Within TASK, oxygen vacancy with incorporated nitrogen near the interface between amorphous SiO2 and the amorphous InGaZnO4 beneath it (at a depth of 1.2 Å in amorphous InGaZnO4 from interface 2) (remark: one site in one model; shallow levels aren't counted; includes a wider rearrangement of the stack; a charge that is stable in HSE06 wasn't tried in r2SCAN) is found to have a most stable defect charge state with the Fermi energy at the amorphous InGaZnO4 valence-band edge of 2 e and a charge state of lowest formation energy at the conduction band minimum of amorphous InGaZnO4 of -1 e.